Calculations on ordered Ni₂Sb₀.₅As₀.₅ [No. 74] with r²SCAN yield a L* of 78, a CIELAB a* of 1, a CIELAB b* (+ yellow, − blue) of 7 and a colour coordinate C* (CIELAB) of 7.
Calculations on TiNi₂Rh [No. 123] with r²SCAN yield a L* of 86, a CIELAB a* of -1, a CIELAB b* (+ yellow, − blue) of 0.00 and a colour coordinate C* (CIELAB) of 1.
With r²SCAN, we obtain for Ti₁₀CuSb₅ [No. 97] a L* of 71, a CIELAB a* of 5, a CIELAB b* (+ yellow, − blue) of 1 and a colour coordinate C* (CIELAB) of 5.
Calculations on PtCuAg₂ [No. 25] with r²SCAN yield a L* of 82, a CIELAB a* of 0.00, a CIELAB b* (+ yellow, − blue) of 5 and a colour coordinate C* (CIELAB) of 5.
Calculations on SrCa₈Rh₂ [No. 12] with r²SCAN yield a L* of 78, a CIELAB a* of 1, a CIELAB b* (+ yellow, − blue) of 4 and a colour coordinate C* (CIELAB) of 4.
Calculations on EuCd₂P₂ [No. 164] with r²SCAN yield a L* of 66, a CIELAB a* of 0.00, a CIELAB b* (+ yellow, − blue) of -8 and a colour coordinate C* (CIELAB) of 8.
With r²SCAN, we obtain for V₂PtC [No. 194] a L* of 85, a CIELAB a* of -1, a CIELAB b* (+ yellow, − blue) of 9 and a colour coordinate C* (CIELAB) of 9.
With r²SCAN, we obtain for Ni6PtSb [P-6m2] a L* of 84, a CIELAB a* of 0.00, a CIELAB b* (+ yellow, − blue) of 7 and a colour coordinate C* (CIELAB) of 7.
Calculations on LaCo2GeP [I4mm] with r²SCAN yield a L* of 70, a CIELAB a* of 6, a CIELAB b* (+ yellow, − blue) of -2 and a colour coordinate C* (CIELAB) of 6.
With r²SCAN, we obtain for Cu₃Ga [No. 221] a L* of 85, a CIELAB a* of -4, a CIELAB b* (+ yellow, − blue) of 2 and a colour coordinate C* (CIELAB) of 4.
Calculations on LaMgPd₂Si₂ [No. 164] with r²SCAN yield a L* of 69, a CIELAB a* of 2, a CIELAB b* (+ yellow, − blue) of 3 and a colour coordinate C* (CIELAB) of 3.
Calculations on CaPdGa [No. 189] with r²SCAN yield a L* of 83, a CIELAB a* of 0.00, a CIELAB b* (+ yellow, − blue) of 16 and a colour coordinate C* (CIELAB) of 16.
With r2SCAN+rVV10, we obtain for Ba₄RhI₂Cl [No. 10] a L* of 57, a CIELAB a* of -1, a CIELAB b* (+ yellow, − blue) of -3 and a colour coordinate C* (CIELAB) of 3.
With r²SCAN, we obtain for La2RhGa2 [C2/m] a L* of 76, a CIELAB a* of 5, a CIELAB b* (+ yellow, − blue) of 3 and a colour coordinate C* (CIELAB) of 6.
With r²SCAN, we obtain for Y₂PdZn [No. 11] a L* of 79, a CIELAB a* of 1, a CIELAB b* (+ yellow, − blue) of 11 and a colour coordinate C* (CIELAB) of 11.
With r²SCAN, we obtain for Hf2MnIr [Fm-3m] a L* of 77, a CIELAB a* of -2, a CIELAB b* (+ yellow, − blue) of -2 and a colour coordinate C* (CIELAB) of 3.
With r²SCAN, we obtain for Ni₅CuSb₂ [No. 139] a L* of 78, a CIELAB a* of 2, a CIELAB b* (+ yellow, − blue) of 10 and a colour coordinate C* (CIELAB) of 10.
With r²SCAN, we obtain for La₂Au₃Zn [No. 69] a L* of 82, a CIELAB a* of 7, a CIELAB b* (+ yellow, − blue) of 9 and a colour coordinate C* (CIELAB) of 11.
With r²SCAN, we obtain for Ta3Nb13 [Amm2] a L* of 77, a CIELAB a* of 2, a CIELAB b* (+ yellow, − blue) of -3 and a colour coordinate C* (CIELAB) of 4.
With r²SCAN, we obtain for LaZnSn [No. 187] a L* of 71, a CIELAB a* of -2, a CIELAB b* (+ yellow, − blue) of -2 and a colour coordinate C* (CIELAB) of 3.
Calculations on BaNi₂Ga [No. 166] with r²SCAN yield a L* of 75, a CIELAB a* of 0.00, a CIELAB b* (+ yellow, − blue) of -2 and a colour coordinate C* (CIELAB) of 2.
Calculations on Ba₃Ag₉Au₂ [No. 71] with r²SCAN yield a L* of 82, a CIELAB a* of -3, a CIELAB b* (+ yellow, − blue) of 4 and a colour coordinate C* (CIELAB) of 5.
With r²SCAN, we obtain for Rb₂Au₃Tl [No. 51] a L* of 78, a CIELAB a* of 0.00, a CIELAB b* (+ yellow, − blue) of 3 and a colour coordinate C* (CIELAB) of 3.
With r²SCAN, we obtain for TaW₂MnB₄ [No. 25] a L* of 77, a CIELAB a* of 1, a CIELAB b* (+ yellow, − blue) of 4 and a colour coordinate C* (CIELAB) of 4.
With r²SCAN, we obtain for NiBiSb [No. 31] a L* of 84, a CIELAB a* of -1, a CIELAB b* (+ yellow, − blue) of 0.00 and a colour coordinate C* (CIELAB) of 1.
Calculations on TiNb₂Ir [No. 40] with r²SCAN yield a L* of 84, a CIELAB a* of -1, a CIELAB b* (+ yellow, − blue) of 2 and a colour coordinate C* (CIELAB) of 2.
Calculations on V₄CuAlC₂ [No. 187] with r²SCAN yield a L* of 75, a CIELAB a* of -1, a CIELAB b* (+ yellow, − blue) of -1 and a colour coordinate C* (CIELAB) of 1.
With r²SCAN, we obtain for Ca₂Rh₂CuSi₃ [No. 38] a L* of 77, a CIELAB a* of 1, a CIELAB b* (+ yellow, − blue) of 3 and a colour coordinate C* (CIELAB) of 3.
With r²SCAN, we obtain for Ba₂Zn₅Si₃ [No. 99] a L* of 77, a CIELAB a* of 0.00, a CIELAB b* (+ yellow, − blue) of -3 and a colour coordinate C* (CIELAB) of 3.
With r²SCAN, we obtain for Y₃CuIn₅ [No. 189] a L* of 76, a CIELAB a* of 0.00, a CIELAB b* (+ yellow, − blue) of -2 and a colour coordinate C* (CIELAB) of 2.
Calculations on Ca3Ni2Ge4 [C2/m] with r²SCAN yield a L* of 72, a CIELAB a* of 1, a CIELAB b* (+ yellow, − blue) of 4 and a colour coordinate C* (CIELAB) of 5.
With r²SCAN, we obtain for ZrTa5Nb6 [Immm] a L* of 73, a CIELAB a* of 8, a CIELAB b* (+ yellow, − blue) of -3 and a colour coordinate C* (CIELAB) of 9.